Computed values

crystal & symmetry & method & mass density [g/cm3] & energy relative to competing phases [meV/atom] & atomization energy per atom [eV per atom] \\
\hline
Cu9Si2O8(NO3) & P1 & r²SCAN & 5.40 & 264 & 4.49 \\
monoclinic AgZnGaS$_3$ & Cm & r2SCAN+rVV10 & 4.56 & 22 & 3.57 \\
cubic ZnMn$_3$Te$_4$ & P$\bar{4}$3m & r2SCAN+rVV10 & 5.09 & 30 & 3.29 \\
sulvanite-type copper tantalum sulfide & - & r²SCAN & 5.01 & -64 & 4.65 \\